Relaxed structures from a DFT study of W on Hf's site in HfZrO4 (P-1)

They can include metastable forms and reference structures, such as a clean host or a free molecule. Learned potentials proposed many of the starting structures, and made any amorphous part.

A periodic cell (Hf23O96WZr24, charge -3, atomic moments summing to 1 μB), relaxed in r2SCAN:
144
Lattice="4.2063 -10.4216 -5.2528 -4.2767 -10.3946 5.2606 -6.9153 -0.0147 -10.4522" pbc="T T T"
Zr -3.548 -10.621 -14.16
O -2.618 -9.177 -12.84
O -4.363 -11.351 -12.254
O -4.372 -6.149 -12.263
Zr -0.93 -10.159 -12.038
Hf -3.151 -12.81 -11.555
Hf -3.12 -7.625 -11.576
O -4.864 -13.914 -11.251
O -4.87 -8.696 -11.251
O -6.731 -11.709 -10.556
O -1.585 -11.697 -10.586
O -6.709 -6.508 -10.561
O -6.723 -16.875 -10.547
O -6.677 -1.343 -10.536
O -2.02 -9.134 -10.325
W -5.675 -18.641 -9.908
O -3.884 -6.953 -9.655
O -3.901 -12.171 -9.647
Hf -5.636 -13.237 -9.362
Hf -5.597 -8.047 -9.375
Hf -0.464 -8.043 -9.378
Hf -5.599 -2.824 -9.368
Zr -2.771 -15.901 -8.965
Zr -2.688 -10.649 -8.955
Zr -7.838 -15.895 -8.896
Zr -7.885 -10.637 -8.878
Zr -7.828 -5.45 -8.929
Zr -2.688 -5.447 -8.949
O -4.475 -14.762 -8.663
O 0.682 -9.567 -8.686
O -4.393 -9.543 -8.67
O -4.411 -4.339 -8.651
O -6.238 -11.764 -7.957
O -1.122 -11.789 -7.97
O -6.217 -6.551 -7.96
O -1.098 -6.573 -7.967
O -6.347 -16.959 -7.875
O -6.194 -1.391 -7.926
O -6.771 -14.251 -7.717
O -1.632 -14.272 -7.734
O -6.654 -9.052 -7.745
O -1.608 -9.064 -7.726
O -6.733 -3.866 -7.714
O -8.597 -11.385 -7.057
O -3.452 -16.5 -7.025
O -3.414 -11.297 -7.028
O 1.677 -11.299 -7.039
O -8.564 -6.137 -7.031
O -3.395 -6.081 -7.019
Zr -5.211 -15.438 -6.757
Zr -0.024 -10.184 -6.751
Zr -5.138 -10.194 -6.743
Zr -5.129 -4.975 -6.742
Hf -2.28 -18.011 -6.323
Hf -7.414 -12.794 -6.31
Hf -2.271 -12.822 -6.319
Hf -7.296 -7.57 -6.298
Hf -2.224 -7.597 -6.318
O -8.656 -8.966 -6.068
O 1.092 -8.622 -6.088
O -3.989 -19.077 -6.017
O -9.105 -13.922 -5.979
O -3.994 -13.884 -6.039
O -3.925 -8.675 -6.039
O -3.945 -3.458 -6.04
O -0.719 -16.893 -5.357
O -5.829 -16.906 -5.304
O -5.838 -11.694 -5.348
O -0.701 -11.696 -5.347
O -5.725 -6.476 -5.328
O -0.68 -6.467 -5.349
O -6.303 -14.358 -5.098
O -1.172 -14.336 -5.115
O -6.184 -9.132 -5.089
O -1.168 -9.136 -5.104
O -6.269 -3.938 -5.104
O -1.136 -3.919 -5.113
O -8.103 -6.976 -4.452
O 2.1 -6.913 -4.457
O -3.025 -17.355 -4.416
O -8.148 -12.163 -4.405
O -3.027 -12.149 -4.426
O 2.105 -12.146 -4.446
O -2.974 -6.95 -4.416
O -2.987 -1.745 -4.43
Hf 0.419 -13.221 -4.154
Hf 0.43 -8.031 -4.158
Hf -4.754 -13.22 -4.143
Hf -4.69 -8.021 -4.121
Hf -4.705 -2.817 -4.137
Zr -1.838 -15.838 -3.702
Zr -7.002 -10.59 -3.71
Zr -1.814 -10.642 -3.707
Zr -1.793 -5.425 -3.708
O -3.569 -14.724 -3.429
O 1.579 -14.732 -3.431
O -8.704 -9.538 -3.434
O -3.535 -9.535 -3.418
O 1.536 -9.546 -3.418
O -3.534 -4.331 -3.434
O -0.241 -16.953 -2.748
O -5.367 -11.759 -2.723
O -0.247 -11.777 -2.73
O -5.351 -6.564 -2.716
O -0.233 -6.578 -2.735
O -0.822 -19.458 -2.554
O -0.735 -14.258 -2.493
O -5.871 -14.249 -2.475
O -0.754 -9.066 -2.484
O -5.843 -9.046 -2.477
O -0.718 -3.872 -2.486
O -2.555 -16.466 -1.802
O -7.665 -11.26 -1.779
O -2.552 -11.298 -1.799
O -2.539 -6.091 -1.8
Zr -4.272 -15.384 -1.501
Zr 0.842 -15.395 -1.517
Zr -4.282 -10.19 -1.509
Zr 0.857 -10.19 -1.519
Zr -4.261 -4.977 -1.51
Zr 0.876 -4.989 -1.522
Hf -1.342 -18.019 -1.078
Hf -6.505 -12.768 -1.071
Hf -1.373 -12.796 -1.074
Hf -1.362 -7.602 -1.081
Hf -1.328 -2.363 -1.076
O -3.092 -13.87 -0.783
O -3.079 -8.68 -0.786
O -3.057 -3.469 -0.799
O -4.937 -11.678 -0.098
O -0.711 -19.564 0.126
O -0.289 -14.333 0.123
O -5.4 -9.127 0.121
O -0.278 -9.128 0.124
O -0.254 -3.939 0.121
O -2.157 -12.11 0.792
O -2.127 -6.914 0.793
Hf -3.848 -13.216 1.132
Hf -3.835 -8.025 1.122
Zr -6.042 -10.622 1.563
O -2.666 -14.705 1.84
O -2.635 -9.453 1.856
O -4.533 -11.791 2.526
Zr -3.392 -10.043 3.894

A periodic cell (Hf23O96WZr24, charge -3, atomic moments summing to 1 μB), relaxed in r2SCAN:
144
Lattice="4.2063 -10.4216 -5.2528 -4.2767 -10.3946 5.2606 -6.9153 -0.0147 -10.4522" pbc="T T T"
Zr -3.528 -10.61 -14.178
O -2.531 -9.058 -12.953
O -4.397 -6.162 -12.267
O -4.319 -11.305 -12.239
Zr -0.922 -10.173 -12.036
Hf -3.157 -12.808 -11.551
Hf -3.111 -7.596 -11.571
O -4.888 -13.88 -11.262
O -4.851 -8.694 -11.255
O -6.724 -16.968 -10.56
O -6.73 -11.711 -10.555
O -1.581 -11.697 -10.582
O -6.709 -6.512 -10.558
O -6.679 -1.381 -10.549
O -2.034 -9.141 -10.356
W -5.758 -18.841 -9.8
O -3.884 -6.949 -9.651
O -3.9 -12.174 -9.636
Hf -5.641 -13.235 -9.357
Hf -5.599 -8.04 -9.375
Hf -0.47 -8.04 -9.38
Hf -5.597 -2.821 -9.366
Zr -2.792 -15.92 -8.96
Zr -2.696 -10.646 -8.955
Zr -7.834 -15.909 -8.897
Zr -7.883 -10.628 -8.886
Zr -7.829 -5.441 -8.92
Zr -2.689 -5.444 -8.936
O -4.482 -14.763 -8.665
O 0.676 -9.573 -8.694
O -4.403 -9.54 -8.669
O -4.418 -4.35 -8.652
O -6.237 -11.753 -7.951
O -1.125 -11.783 -7.969
O -6.216 -6.551 -7.955
O -1.101 -6.578 -7.953
O -6.177 -1.374 -7.922
O -6.357 -16.852 -7.8
O -1.632 -14.265 -7.728
O -6.78 -14.218 -7.718
O -1.62 -9.062 -7.735
O -6.677 -9.047 -7.745
O -6.729 -3.847 -7.718
O -3.447 -16.482 -7
O -8.562 -11.306 -6.997
O -3.414 -11.285 -7.021
O 1.681 -11.285 -7.03
O -3.399 -6.08 -7.008
O -8.51 -6.039 -6.984
Zr -0.034 -10.189 -6.754
Zr -5.215 -15.42 -6.745
Zr -5.154 -10.194 -6.75
Zr -5.139 -4.975 -6.736
Hf -2.284 -18.01 -6.322
Hf -7.412 -12.787 -6.301
Hf -2.27 -12.814 -6.315
Hf -7.312 -7.561 -6.288
Hf -2.236 -7.601 -6.31
O -8.876 -8.702 -6.244
O 1.055 -8.6 -6.104
O -3.996 -19.072 -6.026
O -9.11 -13.904 -5.992
O -3.993 -13.859 -6.034
O -3.95 -8.671 -6.035
O -3.95 -3.459 -6.033
O -0.72 -16.895 -5.35
O -5.821 -16.904 -5.277
O -5.824 -11.695 -5.335
O -0.699 -11.694 -5.342
O -5.723 -6.467 -5.315
O -0.696 -6.467 -5.341
O -6.303 -14.355 -5.093
O -1.178 -14.336 -5.109
O -6.243 -9.142 -5.107
O -1.181 -9.141 -5.102
O -6.282 -3.938 -5.101
O -1.139 -3.923 -5.107
O 2.089 -6.919 -4.462
O -3.022 -17.367 -4.403
O -8.124 -12.194 -4.378
O -3.017 -12.154 -4.409
O 2.114 -12.163 -4.434
O -8.083 -7.032 -4.401
O -2.985 -6.965 -4.399
O -2.984 -1.757 -4.412
Hf 0.418 -8.033 -4.153
Hf -4.744 -13.225 -4.138
Hf 0.421 -13.224 -4.144
Hf -4.711 -8.026 -4.123
Hf -4.716 -2.824 -4.131
Zr -1.835 -15.835 -3.702
Zr -6.963 -10.622 -3.696
Zr -1.813 -10.641 -3.698
Zr -1.803 -5.43 -3.7
O 1.559 -14.754 -3.435
O -3.576 -14.735 -3.43
O -8.674 -9.602 -3.447
O -3.549 -9.55 -3.423
O 1.539 -9.536 -3.42
O -3.542 -4.339 -3.432
O -0.242 -16.961 -2.74
O -5.355 -11.773 -2.705
O -0.24 -11.779 -2.722
O -5.357 -6.571 -2.707
O -0.241 -6.58 -2.731
O -0.804 -19.44 -2.559
O -5.875 -14.253 -2.467
O -0.739 -14.263 -2.484
O -5.845 -9.053 -2.481
O -0.754 -9.065 -2.482
O -0.721 -3.874 -2.486
O -2.566 -16.458 -1.801
O -2.54 -11.293 -1.774
O -2.536 -6.08 -1.781
O -7.649 -11.254 -1.748
Zr -4.286 -15.383 -1.495
Zr 0.846 -15.421 -1.499
Zr -4.278 -10.191 -1.503
Zr 0.873 -10.186 -1.522
Zr -4.271 -4.977 -1.506
Zr 0.872 -4.989 -1.521
Hf -1.39 -18.006 -1.092
Hf -6.504 -12.778 -1.052
Hf -1.368 -12.806 -1.067
Hf -1.361 -7.599 -1.077
Hf -1.338 -2.372 -1.07
O -3.098 -13.867 -0.784
O -3.091 -8.658 -0.807
O -3.069 -3.466 -0.797
O -4.932 -11.681 -0.086
O -0.774 -19.611 0.05
O -0.281 -14.369 0.126
O -5.408 -9.131 0.116
O -0.269 -9.132 0.119
O -0.255 -3.952 0.123
O -2.126 -12.155 0.83
O -2.112 -6.94 0.825
Hf -3.843 -13.225 1.137
Hf -3.836 -8.031 1.111
Zr -6.049 -10.627 1.562
O -2.671 -14.725 1.835
O -2.68 -9.53 1.774
O -4.534 -11.794 2.532
Zr -3.419 -10.086 3.864

A periodic cell (Hf11O48WZr12, charge -3, atomic moments summing to 0.9 μB), relaxed in r2SCAN with forces of up to 0.33 eV/Å left:
72
Lattice="-6.0065 5.1987 -5.2178 -6.0416 -5.2094 -5.2139 -3.3502 0.0228 10.493" pbc="T T T"
O -8.495 -0.88 -7.03
Zr -10.288 0.42 -7.043
Hf -7.361 -2.399 -6.294
Hf -7.339 2.813 -6.281
O -8.984 1.72 -5.954
O -6.635 -4.092 -5.354
O -10.974 -1.259 -5.278
O -11.382 1.329 -5.094
O -6.221 1.252 -5.058
O -8.149 -1.746 -4.391
O -8.058 3.453 -4.391
Hf -9.871 -2.791 -4.135
Hf -9.768 2.381 -4.13
W -4.617 -2.932 -3.782
Zr -6.912 -0.272 -3.691
Zr -12.018 -0.199 -3.676
O -8.63 0.879 -3.364
O -10.455 -1.344 -2.678
O -5.329 -1.302 -2.663
O -5.294 3.858 -2.716
O -6.289 -3.703 -2.594
O -5.819 1.378 -2.466
O -10.957 1.342 -2.429
O -12.773 -0.887 -1.753
O -7.642 -0.875 -1.758
O -2.492 -0.853 -1.772
O -7.632 4.332 -1.776
Zr -9.338 0.241 -1.464
Zr -4.233 0.241 -1.49
Zr -14.526 0.262 -1.403
Hf -6.424 2.879 -1.063
Hf -6.434 -2.384 -1.049
O -3.142 1.831 -0.849
O -8.186 -3.491 -0.735
O -8.13 1.747 -0.75
O -9.999 -1.294 -0.069
O -4.855 -1.256 -0.068
O -5.402 1.275 0.146
O -10.416 1.271 0.161
O -7.219 -1.705 0.841
O -7.234 3.52 0.845
O -12.337 -1.725 0.863
Hf -8.925 -2.834 1.119
Hf -8.893 2.391 1.15
Zr -0.835 -0.129 1.477
Zr -11.058 -0.257 1.62
Zr -6.003 -0.229 1.563
O -2.748 0.837 1.764
O -12.489 1.035 1.845
O -7.716 -4.26 1.906
O -7.719 0.886 1.867
O -4.449 -1.377 2.537
O -9.556 3.87 2.531
O -9.464 -1.366 2.583
O -10.083 -3.807 2.678
O -9.957 1.366 2.832
O -4.975 1.38 2.764
O -6.737 -0.909 3.492
Zr -3.34 0.224 3.698
Zr -8.458 0.197 3.82
Hf -5.565 2.84 4.183
Hf -5.617 -2.42 4.253
O -7.253 1.726 4.491
O -7.335 -3.509 4.643
O -4.016 -1.287 5.133
O -9.067 3.884 5.145
O -9.181 -1.291 5.213
O -4.471 1.272 5.343
O -6.318 -1.726 6.109
Hf -8.03 2.414 6.381
Zr -5.137 -0.218 6.774
O -6.865 0.891 7.07

A periodic cell (Hf11O48WZr12, charge -3, net moment 1 μB), relaxed in HSE06 with forces of up to 0.16 eV/Å left:
72
Lattice="-6.0065 5.1987 -5.2178 -6.0416 -5.2094 -5.2139 -3.3502 0.0228 10.493" pbc="T T T"
O -8.567 -0.848 -7.086
Zr -10.269 0.298 -6.724
Hf -7.331 2.869 -6.298
O -9.04 1.75 -5.967
O -10.936 -1.233 -5.321
O -6.46 -3.927 -5.097
O -6.258 1.264 -5.101
O -11.352 1.328 -5.012
O -8.13 -1.673 -4.482
O -8.086 3.531 -4.422
Hf -9.812 -2.799 -4.149
Hf -9.777 2.41 -4.071
Zr -6.885 -0.276 -3.677
Zr -12.043 -0.203 -3.649
O -8.567 0.927 -3.357
O -10.463 -1.328 -2.738
O -5.4 -1.344 -2.679
O -5.319 3.845 -2.716
O -5.815 1.351 -2.487
O -10.88 1.345 -2.445
O -5.993 -4.011 -2.274
O -12.859 -1.051 -1.926
O -7.727 -0.956 -1.835
O -2.523 -0.848 -1.792
O -7.712 4.259 -1.845
Zr -4.254 0.203 -1.534
Zr -9.341 0.261 -1.475
Hf -6.469 -2.397 -1.082
Hf -6.443 2.861 -1.092
O -3.072 1.77 -0.842
O -8.205 -3.512 -0.706
O -8.088 1.695 -0.744
O -12.721 1 -0.472
O -4.909 -1.253 -0.101
O -10.09 -1.243 -0.126
O -5.353 1.298 0.133
O -10.346 1.311 0.207
O -7.239 3.61 0.726
O -12.385 -1.713 0.82
O -7.271 -1.638 0.778
Hf -8.967 -2.778 1.139
Hf -8.903 2.457 1.135
Zr -6.026 -0.209 1.54
Zr -0.852 -0.159 1.548
Zr -11.303 -0.11 1.489
O -2.619 0.93 1.839
O -12.977 0.997 1.916
O -7.696 0.985 1.876
O -7.672 -4.157 1.969
O -9.624 -1.257 2.477
O -4.464 -1.301 2.482
O -9.589 3.901 2.534
O -10.112 -3.81 2.708
O -4.927 1.371 2.748
O -10.058 1.406 2.789
O -6.788 -0.858 3.394
Zr -3.371 0.218 3.722
Zr -8.5 0.263 3.709
Zr -8.427 -4.834 3.851
Hf -10.681 -2.355 4.129
Hf -5.586 2.837 4.133
Hf -5.735 -2.443 4.252
O -7.28 1.7 4.493
O -4.006 -1.255 5.12
O -9.119 -1.23 5.13
O -9.102 3.96 5.179
O -4.485 1.289 5.361
W -7.942 -2.877 5.79
O -6.291 -1.714 6.107
Hf -8.049 2.397 6.356
Zr -5.127 -0.207 6.772
O -6.873 0.883 7.067

A periodic cell (Hf11O48WZr12, charge -4), relaxed in HSE06 with forces of up to 0.17 eV/Å left:
72
Lattice="-6.0065 5.1987 -5.2178 -6.0416 -5.2094 -5.2139 -3.3502 0.0228 10.493" pbc="T T T"
O -8.553 -0.834 -7.081
Zr -10.252 0.3 -6.716
Hf -7.335 2.874 -6.299
O -9.035 1.755 -5.951
O -10.946 -1.218 -5.315
O -6.63 -3.918 -5.185
O -6.261 1.248 -5.098
O -11.339 1.345 -4.996
O -8.136 -1.655 -4.489
O -8.068 3.551 -4.424
Hf -9.807 -2.79 -4.156
Hf -9.751 2.428 -4.063
Zr -6.881 -0.28 -3.676
Zr -12.05 -0.189 -3.638
O -8.557 0.934 -3.349
O -10.459 -1.318 -2.74
O -5.283 3.859 -2.715
O -5.426 -1.307 -2.629
O -5.822 1.373 -2.49
O -10.862 1.358 -2.439
O -5.978 -3.979 -2.251
O -12.859 -1.075 -1.935
O -7.688 4.282 -1.861
O -7.746 -0.964 -1.831
O -2.542 -0.848 -1.795
Zr -4.262 0.217 -1.53
Zr -9.339 0.262 -1.469
Zr -14.439 0.35 -1.315
Hf -6.464 -2.381 -1.058
Hf -6.44 2.885 -1.101
O -3.118 1.811 -0.87
O -8.195 -3.518 -0.691
O -8.079 1.706 -0.75
O -12.663 0.986 -0.473
O -10.09 -1.256 -0.132
O -4.901 -1.239 -0.082
O -5.365 1.307 0.14
O -10.316 1.298 0.214
O -7.25 3.63 0.717
O -12.38 -1.727 0.825
O -7.275 -1.626 0.787
Hf -8.972 -2.8 1.148
Hf -8.898 2.455 1.139
Zr -6.024 -0.201 1.547
Zr -11.311 -0.104 1.491
Zr -0.778 -0.097 1.517
O -2.602 0.964 1.845
O -12.951 0.982 1.945
O -7.689 0.993 1.885
O -7.644 -4.131 1.981
O -9.606 -1.259 2.471
O -4.45 -1.285 2.482
O -9.621 3.879 2.522
O -10.132 -3.822 2.664
O -4.922 1.376 2.741
O -10.05 1.393 2.801
O -6.78 -0.853 3.399
Zr -8.507 0.249 3.724
Zr -3.356 0.22 3.708
Hf -10.661 -2.358 4.113
Hf -5.584 2.831 4.133
Hf -5.753 -2.449 4.251
O -7.28 1.69 4.496
O -4.017 -1.266 5.109
O -9.102 -1.247 5.145
O -9.101 3.91 5.167
O -4.488 1.268 5.342
W -8.018 -3.015 5.744
O -6.303 -1.795 6.113
Hf -8.054 2.398 6.357
Zr -5.159 -0.246 6.753
O -6.896 0.856 7.05

A periodic cell (Hf11O48WZr12, charge -3, net moment 1 μB), relaxed in DD-RSH-CAM with forces of up to 0.17 eV/Å left:
72
Lattice="-6.0065 5.1987 -5.2178 -6.0416 -5.2094 -5.2139 -3.3502 0.0228 10.493" pbc="T T T"
O -8.583 -0.867 -7.106
Zr -10.264 0.297 -6.725
Hf -7.336 2.869 -6.3
O -9.031 1.731 -5.953
O -10.949 -1.236 -5.331
O -6.444 -3.942 -5.096
O -6.245 1.264 -5.09
O -11.34 1.327 -5.005
O -8.137 -1.659 -4.496
O -8.098 3.547 -4.439
Hf -9.809 -2.8 -4.148
Hf -9.774 2.411 -4.073
Zr -6.894 -0.272 -3.675
Zr -12.047 -0.202 -3.652
O -8.557 0.943 -3.335
O -10.48 -1.327 -2.75
O -5.422 -1.329 -2.679
O -5.339 3.847 -2.725
O -5.801 1.351 -2.478
O -10.867 1.345 -2.438
O -5.985 -4.019 -2.261
O -12.859 -1.052 -1.933
O -7.746 -0.972 -1.853
O -7.723 4.246 -1.859
O -2.536 -0.865 -1.811
Zr -4.251 0.202 -1.533
Zr -9.341 0.259 -1.474
Hf -6.476 -2.397 -1.081
Hf -6.449 2.861 -1.093
O -3.059 1.748 -0.819
O -8.196 -3.528 -0.688
O -8.084 1.68 -0.726
O -12.72 0.993 -0.466
O -4.923 -1.255 -0.109
O -10.101 -1.244 -0.137
O -5.341 1.297 0.141
O -10.343 1.308 0.214
O -7.245 3.618 0.718
O -12.394 -1.696 0.799
O -7.278 -1.627 0.766
Hf -8.962 -2.779 1.142
Hf -8.901 2.454 1.137
Zr -6.028 -0.208 1.538
Zr -0.86 -0.161 1.549
Zr -11.308 -0.115 1.489
O -2.605 0.947 1.858
O -12.963 1.002 1.927
O -7.687 0.996 1.89
O -7.662 -4.15 1.983
O -9.632 -1.26 2.474
O -4.47 -1.293 2.467
O -9.604 3.898 2.523
O -10.096 -3.81 2.717
O -10.04 1.405 2.799
O -4.911 1.367 2.757
O -6.793 -0.866 3.374
Zr -3.365 0.218 3.725
Zr -8.494 0.263 3.709
Zr -8.421 -4.835 3.849
Hf -10.688 -2.357 4.13
Hf -5.589 2.833 4.131
Hf -5.737 -2.441 4.255
O -7.272 1.686 4.506
O -4.006 -1.251 5.114
O -9.141 -1.225 5.118
O -9.113 3.955 5.17
O -4.473 1.291 5.37
W -7.935 -2.864 5.775
O -6.285 -1.688 6.092
Hf -8.047 2.398 6.357
Zr -5.127 -0.201 6.774
O -6.857 0.906 7.09

A periodic cell (Hf11O48WZr12, charge -4), relaxed in DD-RSH-CAM:
72
Lattice="-6.0065 5.1987 -5.2178 -6.0416 -5.2094 -5.2139 -3.3502 0.0228 10.493" pbc="T T T"
O -8.568 -0.853 -7.103
Zr -10.247 0.297 -6.72
Hf -7.343 2.874 -6.303
O -9.024 1.734 -5.938
O -10.959 -1.22 -5.327
O -6.629 -3.917 -5.183
O -6.247 1.247 -5.087
O -11.326 1.344 -4.989
O -8.146 -1.638 -4.503
O -8.08 3.565 -4.443
Hf -9.804 -2.788 -4.155
Hf -9.747 2.428 -4.065
Zr -6.892 -0.278 -3.674
Zr -12.057 -0.187 -3.639
O -8.544 0.95 -3.328
O -10.477 -1.316 -2.752
O -5.303 3.863 -2.723
O -5.449 -1.287 -2.621
O -5.805 1.377 -2.48
O -10.845 1.36 -2.433
O -5.97 -3.986 -2.24
O -12.859 -1.075 -1.942
O -7.699 4.27 -1.876
O -7.767 -0.982 -1.847
O -2.555 -0.865 -1.816
Zr -4.26 0.215 -1.53
Zr -9.337 0.26 -1.466
Zr -14.426 0.355 -1.305
Hf -6.472 -2.381 -1.057
Hf -6.448 2.886 -1.103
O -3.111 1.791 -0.849
O -8.186 -3.535 -0.672
O -8.072 1.691 -0.733
O -12.647 0.992 -0.471
O -10.101 -1.259 -0.142
O -4.914 -1.241 -0.088
O -5.354 1.305 0.149
O -10.304 1.292 0.224
O -7.257 3.639 0.71
O -12.391 -1.708 0.804
O -7.28 -1.614 0.773
Hf -8.894 2.451 1.141
Hf -8.966 -2.803 1.152
Zr -6.027 -0.2 1.544
Zr -11.316 -0.108 1.488
Zr -0.787 -0.094 1.519
O -7.681 1.001 1.902
O -2.591 0.983 1.865
O -7.63 -4.118 1.997
O -12.936 0.984 1.956
O -9.614 -1.265 2.47
O -4.456 -1.278 2.467
O -9.643 3.871 2.509
O -10.114 -3.826 2.671
O -10.031 1.387 2.815
O -4.908 1.372 2.751
O -6.783 -0.862 3.383
Zr -8.5 0.245 3.727
Zr -3.35 0.221 3.71
Hf -10.67 -2.363 4.114
Hf -5.589 2.83 4.131
Hf -5.746 -2.446 4.247
O -7.273 1.678 4.508
O -4.021 -1.261 5.101
O -9.121 -1.248 5.137
O -9.115 3.912 5.16
O -4.477 1.27 5.349
W -8.013 -3.019 5.733
O -6.299 -1.78 6.09
Hf -8.052 2.401 6.357
Zr -5.163 -0.243 6.752
O -6.882 0.876 7.07
